Calculated properties

Ag6SbAsS6 in R3 by r2SCAN shifted to the HSE06 gap => calculated onset above band gap 0.72 eV, onset of direct absorption at 10 per μm 2.90 eV, direct absorption at 589 nm 0.00 per μm, efficiency of an ideal solar cell 0.5 μm thick by direct absorption 8.1 %